{"formula": "Ti3V3C4", "sg": "P3m1", "xc": "HSE06 hybrid DFT", "formation energy per atom [eV per atom]": -0.7}
{"formula": "PtSeO4", "sg": "Cmcm", "xc": "HSE06 hybrid DFT", "electron effective mass [mₑ]": 0.46}
{"formula": "Ti3Au", "sg": "P4/mmm", "xc": "r2SCAN meta-GGA", "mean density of states in a window of roughly ±0.2 eV centred on EF [states/eV per atom]": 1.016, "average Fermi velocity [10⁵ m/s]": 1.949}
{"formula": "MnCu3Fe6Al6", "sg": "C2", "case": "+1% biaxial strain in the (010) plane", "xc": "PET-OMat-S (machine-learned potential)", "strain energy [meV/atom]": 2.266, "average in-plane stress (σxx + σyy)/2 (tensile > 0) [GPa]": 2.911}
{"formula": "Cd5ZnS4Te2", "sg": "P3m1", "xc": "DFT (PBEsol)", "GH [GPa]": 15.22, "E_VRH [GPa]": 41.68, "elastic tensor component C11 [GPa]": 72.19, "elastic tensor component C12 [GPa]": 43.19, "elastic tensor component C13 [GPa]": 39.65, "elastic tensor component C33 [GPa]": 92.21}
{"formula": "Li2SiS2Se", "sg": "Imm2", "xc": "HSE06 hybrid DFT", "calculated band gap [eV]": 3.0}
{"formula": "Mg4Zn3Se5Te2", "sg": "R3m", "xc": "r2SCAN meta-GGA", "volume [Å³ per atom]": 21}
{"formula": "ScIn5B2N8", "sg": "P3m1", "xc": "TM", "remark": "doubtful: the gap is so narrow that the bands may be inverted", "hole eff. mass (directional harmonic avg.) [mₑ]": 0.185}
{"formula": "tetragonal strontium hafnium oxide", "case": "-0.75% uniaxial strain along [110]", "xc": "DFT (PBEsol)", "electron effective mass [mₑ]": 0.63}
{"formula": "CrPd3", "sg": "I4/mmm", "case": "at 10 GPa", "xc": "r2SCAN+SOC", "magnetic moment [Bohr magnetons per atom]": 0.8}
{"formula": "MgBeZn2Te4", "sg": "P3m1", "xc": "DFT (PBEsol)", "hole eff. mass (directional harmonic avg.) [mₑ]": 0.319, "GH [GPa]": 20.80, "E_VRH [GPa]": 54.46, "elastic tensor component C11 [GPa]": 76.77, "elastic tensor component C12 [GPa]": 33.52}
{"formula": "Li2MnCl4", "sg": "I-4", "case": "spins parallel", "xc": "DFT (PBEsol)", "volume [Å³ per atom]": 23}
{"formula": "BaSbS2F", "sg": "P2_1/c", "xc": "r2SCAN+D3(BJ)-ATM", "volume [Å³ per atom]": 26}
{"formula": "Rh2RuAl4", "sg": "R3m", "case": "-1% biaxial strain in the (0001) plane", "xc": "r2SCAN+rVV10", "remark": "doubtful: the average over energy may be far from the value at the Fermi level itself, and can even change the other way", "mean density of states in a window of roughly ±0.2 eV centred on EF [states/eV per atom]": 0.538}
{"formula": "Lu2GeTe", "sg": "I-42d", "xc": "vdW-DF2", "calculated smallest valence-to-conduction band gap at the same k-point [eV]": 0.457}
{"formula": "Y2TaN3O", "sg": "Immm", "xc": "HSE06 hybrid DFT", "volume [Å³ per atom]": 13}